First-principles data

Bi₂HfO₆Sr (R3) was studied in GGA-PBEsol, where its atomic volume equals 15.4 Å³/atom.
Within HSE06+D3, MgCdGe2O4 (Pmm2) is found to have a photon energy at which the absorption coefficient reaches 10 μm⁻¹ of 2.168 eV, a reflectance at 589 nm of 21.35 %, a real part of the complex refractive index at 589 nm of 2.644, an extinction coefficient k at 589 nm of 0.410, a real part of the complex refractive index at 193 nm of 1.796 and an extinction coefficient k at 193 nm of 0.859.